DFT (r2SCAN) predicts that rhombohedral ScYO2 (R-3m) has a ρλ product along the least favorable axis of 270 ×10⁻¹⁶ Ω m².